r2SCAN+D3(BJ) predicts that Cl_Br in VBr2I in Cmcm (1/16 substitution) (remark: doubtful: the cells may be in different spin or electronic states, so their differences needn't come from the stated change) has a unit-cell parameter a of 11.31 Å, a b lattice parameter of 6.928 Å, a unit cell dimension c of 6.264 Å and a per-atom volume change ΔV/V_0 of -0.149 %.
r2SCAN gives Sb_Sn in SrMg2SnSi in I4mm (1/5 substitution) a unit-cell parameter a of 4.616 Å, a unit cell dimension c of 11.90 Å, an average distance from the impurity site to the 5 nearest atoms of 2.895 Å and a per-atom volume change ΔV/V_0 of 0.243 %.
r2SCAN predicts that Si substituting for C (site 2 of 2) in TiMoC2 in R3m (3.85% Si) has a unit-cell parameter a of 3.031 Å, a unit cell dimension c of 15.82 Å, an average distance from the impurity site to the 6 nearest atoms of 2.304 Å and a per-atom volume change ΔV/V_0 of 2.176 %.
r2SCAN predicts that AgCu3Al2 in P3m1 has a unit-cell parameter a of 2.750 Å, a unit cell dimension c of 12.59 Å, a mass per unit volume of 7.099 g/cc, a mean NN distance of 2.584 Å and a smallest interatomic separation of 2.541 Å.
r2SCAN+D3(BJ) predicts that TaMoS2Se2 in Pmc21 has a unit-cell parameter a of 3.321 Å, a b lattice parameter of 5.747 Å and a unit cell dimension c of 12.68 Å.
r2SCAN gives Ni substituting for Au in Au2Ag7 in P-31m (25% Ni) a unit-cell parameter a of 4.984 Å, a unit cell dimension c of 7.085 Å, an average distance from the impurity site to the 12 nearest atoms of 2.848 Å and a per-atom volume change ΔV/V_0 of -2.239 %.
r2SCAN gives Sn substituting for Sb (4-fold site) in La2IrNi4Sb3 in P-4m2 (16.7% Sn) a unit-cell parameter a of 4.320 Å, a unit cell dimension c of 10.31 Å, an average distance from the impurity site to the 4 nearest atoms of 2.548 Å and a per-atom volume change ΔV/V_0 of -0.029 %.
PBEsol predicts that C_Al in Al6Ge5 in R-3c (4.17% C doping) has a unit-cell parameter a of 11.29 Å, a unit cell dimension c of 11.63 Å, an average distance from the impurity site to the 5 nearest atoms of 2.159 Å and a per-atom volume change ΔV/V_0 of -2.708 %.